DFT results

At the r²SCAN level, Ca3Ga2N4 in C2/m, No. 12 shows a mean on-site interatomic force constant (IFC) for Ca of 137 N/m, a mean on-site interatomic force constant (IFC) for Ga of 248 N/m and a mean on-site interatomic force constant (IFC) for N of 180 N/m.

At the r²SCAN level, BaVO2(AsO4) in P2_1/c, No. 14 shows a mean on-site interatomic force constant (IFC) for Ba of 86 N/m, a mean on-site interatomic force constant (IFC) for V of 615 N/m, a mean on-site interatomic force constant (IFC) for As of 758 N/m and a mean on-site interatomic force constant (IFC) for O of 260 N/m.

At the r²SCAN+rVV10 level, AgHg2AlTe4 in I-42m shows a mean on-site interatomic force constant (IFC) for Ag of 51 N/m, a mean on-site interatomic force constant (IFC) for Hg of 63 N/m, a mean on-site interatomic force constant (IFC) for Al of 130 N/m and a mean on-site interatomic force constant (IFC) for Te of 111 N/m.

At the r²SCAN+rVV10 level, BiIn2S4 in P4/nnc, No. 126 shows a mean on-site interatomic force constant (IFC) for Bi of 93 N/m, a mean on-site interatomic force constant (IFC) for In of 162 N/m and a mean on-site interatomic force constant (IFC) for S of 116 N/m.

According to r²SCAN+U, Rb2CoF4 in I4/mmm, No. 139 has a mean on-site interatomic force constant (IFC) for Rb of 48 N/m, a mean on-site interatomic force constant (IFC) for Co of 204 N/m and a mean on-site interatomic force constant (IFC) for F of 75 N/m.

According to r²SCAN+U, Mn3Cr2Si3O12 in Ia-3d, No. 230 has a mean on-site interatomic force constant (IFC) for Mn of 106 N/m, a mean on-site interatomic force constant (IFC) for Cr of 409 N/m, a mean on-site interatomic force constant (IFC) for Si of 686 N/m and a mean on-site interatomic force constant (IFC) for O of 290 N/m.

According to r²SCAN+rVV10, AgZnInSe3 in Cm has a mean on-site interatomic force constant (IFC) for Ag of 53 N/m, a mean on-site interatomic force constant (IFC) for Zn of 95 N/m, a mean on-site interatomic force constant (IFC) for In of 141 N/m and a mean on-site interatomic force constant (IFC) for Se of 127 N/m.

At the r²SCAN+rVV10 level, BaYAgTe3 in Cmcm shows a mean on-site interatomic force constant (IFC) for Ag of 55 N/m, a mean on-site interatomic force constant (IFC) for Ba of 51 N/m, a mean on-site interatomic force constant (IFC) for Y of 86 N/m and a mean on-site interatomic force constant (IFC) for Te of 84 N/m.

At the r²SCAN level, Rb2PdC2 in P-3m1, No. 164 shows a mean on-site interatomic force constant (IFC) for Rb of 28 N/m, a mean on-site interatomic force constant (IFC) for Pd of 165 N/m and a mean on-site interatomic force constant (IFC) for C of 490 N/m.

According to r²SCAN+U, La4MnSi3O13 in P63 has a mean on-site interatomic force constant (IFC) for La of 196 N/m, a mean on-site interatomic force constant (IFC) for Mn of 103 N/m, a mean on-site interatomic force constant (IFC) for Si of 741 N/m and a mean on-site interatomic force constant (IFC) for O of 251 N/m.

According to r²SCAN, PbAlIO6 in P312, No. 149 has a mean on-site interatomic force constant (IFC) for Pb of 77 N/m, a mean on-site interatomic force constant (IFC) for Al of 309 N/m, a mean on-site interatomic force constant (IFC) for I of 895 N/m and a mean on-site interatomic force constant (IFC) for O of 242 N/m.

According to r²SCAN, MgRhF6 in R-3, No. 148 has a mean on-site interatomic force constant (IFC) for Mg of 161 N/m, a mean on-site interatomic force constant (IFC) for Rh of 763 N/m and a mean on-site interatomic force constant (IFC) for F of 142 N/m.

At the r²SCAN+U level, ZnFeSi2O6 in C2/c, No. 15 shows a mean on-site interatomic force constant (IFC) for Zn of 198 N/m, a mean on-site interatomic force constant (IFC) for Fe of 165 N/m, a mean on-site interatomic force constant (IFC) for Si of 731 N/m and a mean on-site interatomic force constant (IFC) for O of 329 N/m.

At the r²SCAN+U level, NaMnCrF6 in P321, No. 150 shows a mean on-site interatomic force constant (IFC) for Na of 58 N/m, a mean on-site interatomic force constant (IFC) for Mn of 163 N/m, a mean on-site interatomic force constant (IFC) for Cr of 468 N/m and a mean on-site interatomic force constant (IFC) for F of 125 N/m.

According to r²SCAN, ScCr6Ge6 in Amm2, No. 38 has a mean on-site interatomic force constant (IFC) for Sc of 85 N/m, a mean on-site interatomic force constant (IFC) for Cr of 157 N/m and a mean on-site interatomic force constant (IFC) for Ge of 129 N/m.

According to r²SCAN, PbUO4 in Pbcm, No. 57 has a mean on-site interatomic force constant (IFC) for Pb of 77 N/m, a mean on-site interatomic force constant (IFC) for U of 619 N/m and a mean on-site interatomic force constant (IFC) for O of 142 N/m.

At the r²SCAN level, Tb3NS3 in Pnma, No. 62 shows a mean on-site interatomic force constant (IFC) for Tb of 160 N/m, a mean on-site interatomic force constant (IFC) for N of 201 N/m and a mean on-site interatomic force constant (IFC) for S of 106 N/m.

At the r²SCAN level, YSi2 in C2/m shows a mean on-site interatomic force constant (IFC) for Y of 128 N/m and a mean on-site interatomic force constant (IFC) for Si of 152 N/m.

At the r²SCAN+rVV10 level, AgBiP2Se6 in R-3, No. 148 shows a mean on-site interatomic force constant (IFC) for Ag of 22 N/m, a mean on-site interatomic force constant (IFC) for Bi of 90 N/m, a mean on-site interatomic force constant (IFC) for P of 276 N/m and a mean on-site interatomic force constant (IFC) for Se of 112 N/m.

According to r²SCAN+U, PbNiF6 in R-3, No. 148 has a mean on-site interatomic force constant (IFC) for Pb of 450 N/m, a mean on-site interatomic force constant (IFC) for Ni of 228 N/m and a mean on-site interatomic force constant (IFC) for F of 119 N/m.

According to r²SCAN+rVV10, LiUO2(AsO4)·4H2O in P4/n, No. 85 has a mean on-site interatomic force constant (IFC) for Li of 80 N/m, a mean on-site interatomic force constant (IFC) for U of 772 N/m, a mean on-site interatomic force constant (IFC) for H of 264 N/m, a mean on-site interatomic force constant (IFC) for As of 792 N/m and a mean on-site interatomic force constant (IFC) for O of 375 N/m.

At the r²SCAN level, Na2ZnB6O11 in C2/c, No. 15 shows a mean on-site interatomic force constant (IFC) for Na of 42 N/m, a mean on-site interatomic force constant (IFC) for Zn of 204 N/m, a mean on-site interatomic force constant (IFC) for B of 628 N/m and a mean on-site interatomic force constant (IFC) for O of 433 N/m.

At the r²SCAN level, β-WSi2 shows a mean on-site interatomic force constant (IFC) for W of 332 N/m and a mean on-site interatomic force constant (IFC) for Si of 193 N/m.

At the r²SCAN+U level, MnVF6 in P-1, No. 2 shows a mean on-site interatomic force constant (IFC) for Mn of 163 N/m, a mean on-site interatomic force constant (IFC) for V of 525 N/m and a mean on-site interatomic force constant (IFC) for F of 119 N/m.

According to r²SCAN+rVV10, Li2C6H4O8S2·2H2O in P-1, No. 2 has a mean on-site interatomic force constant (IFC) for Li of 58 N/m, a mean on-site interatomic force constant (IFC) for H of 251 N/m, a mean on-site interatomic force constant (IFC) for C of 763 N/m, a mean on-site interatomic force constant (IFC) for O of 444 N/m and a mean on-site interatomic force constant (IFC) for S of 1186 N/m.

According to r²SCAN, Y6ZrO12 in R-3, No. 148 has a mean on-site interatomic force constant (IFC) for Y of 217 N/m, a mean on-site interatomic force constant (IFC) for Zr of 326 N/m and a mean on-site interatomic force constant (IFC) for O of 157 N/m.

According to r²SCAN+rVV10, ThTe3 in P2_1/m, No. 11 has a mean on-site interatomic force constant (IFC) for Th of 155 N/m and a mean on-site interatomic force constant (IFC) for Te of 87 N/m.

According to r²SCAN+rVV10, AgAuAl2Te4 in I-4, No. 82 has a mean on-site interatomic force constant (IFC) for Ag of 55 N/m, a mean on-site interatomic force constant (IFC) for Au of 46 N/m, a mean on-site interatomic force constant (IFC) for Al of 133 N/m and a mean on-site interatomic force constant (IFC) for Te of 126 N/m.

At the r²SCAN+rVV10 level, patronite VS4 shows a mean on-site interatomic force constant (IFC) for V of 291 N/m and a mean on-site interatomic force constant (IFC) for S of 179 N/m.

According to r²SCAN, α-Na2S2 in P-62m, No. 189 has a mean on-site interatomic force constant (IFC) for Na of 37 N/m and a mean on-site interatomic force constant (IFC) for S of 103 N/m.

According to r²SCAN+U, Fe(SeO4)F in P-1 has a mean on-site interatomic force constant (IFC) for Fe of 264 N/m, a mean on-site interatomic force constant (IFC) for Se of 917 N/m, a mean on-site interatomic force constant (IFC) for O of 271 N/m and a mean on-site interatomic force constant (IFC) for F of 124 N/m.

At the r²SCAN+rVV10 level, K2SrCeSe4 in P2/m, No. 10 shows a mean on-site interatomic force constant (IFC) for K of 34 N/m, a mean on-site interatomic force constant (IFC) for Sr of 86 N/m, a mean on-site interatomic force constant (IFC) for Ce of 147 N/m and a mean on-site interatomic force constant (IFC) for Se of 73 N/m.